Calculated properties

Calculations on Sc<sub>2</sub>Se<sub>3</sub> (C2/c, #15) (in the Sc<sub>2</sub>S<sub>3</sub> lattice) with PBEsol yield a N(E) within ~0.2 eV of E<sub>F</sub> of 0.051 states/eV per atom.

Calculations on TaZrSi<sub>4</sub> (Cm, #8) with rMS-RPBEl yield a N(E) within ~0.2 eV of E<sub>F</sub> of 0.456 states/eV per atom.

Calculations on tetragonal GeP (I4mm, #107) with HSE06+D3(BJ) yield a N(E) within ~0.2 eV of E<sub>F</sub> of 0.179 states/eV per atom and an average Fermi velocity of 16.96 10⁵ m/s.

Calculations on RuAl<sub>5</sub> (P-3m1, #164) with HSE12s yield a N(E) within ~0.2 eV of E<sub>F</sub> of 0.330 states/eV per atom.

Calculations on Y<sub>2</sub>PtTe (R-3m, #166) with LDA yield a N(E) within ~0.2 eV of E<sub>F</sub> of 0.587 states/eV per atom and an average Fermi velocity of 3.421 10⁵ m/s.

Calculations on Pb<sub>3</sub>MgPtTe<sub>5</sub> (R3m, #160) with rev-vdW-DF2 yield a N(E) within ~0.2 eV of E<sub>F</sub> of 0.392 states/eV per atom.

With r2SCAN, we obtain for ScCo4Au (F-43m) (remark: doubtful) a N(E) within ~0.2 eV of E<sub>F</sub> of 0.921 states/eV per atom.

With BEEF-vdW, we obtain for TaNbMn<sub>2</sub> (P4/mmm, #123) a N(E) within ~0.2 eV of E<sub>F</sub> of 0.308 states/eV per atom, an average Fermi velocity of 4.668 10⁵ m/s, an isotropic shear modulus μ (Hill approximation) of 106.9 GPa, an E<sub>VRH</sub> of 277.5 GPa, a second-order elastic constant C<sub>11</sub> of 447.9 GPa and a second-order elastic constant C<sub>12</sub> of 122.1 GPa.

Calculations on LaNiCuGa (R3m, #160) with SG4 yield a N(E) within ~0.2 eV of E<sub>F</sub> of 0.718 states/eV per atom and an average Fermi velocity of 3.868 10⁵ m/s.

Calculations on CuPbBi (F-43m, #216) (at 3 GPa) with HSE06 yield a N(E) within ~0.2 eV of E<sub>F</sub> of 0.196 states/eV per atom and an average Fermi velocity of 5.772 10⁵ m/s.

With r2SCAN, we obtain for Cu<sub>2</sub>Sn<sub>2</sub>AsBiSb<sub>2</sub> (C2, #5) a N(E) within ~0.2 eV of E<sub>F</sub> of 0.145 states/eV per atom.

With HSE06, we obtain for delta-Pd<sub>2</sub>Al<sub>3</sub> a N(E) within ~0.2 eV of E<sub>F</sub> of 0.199 states/eV per atom.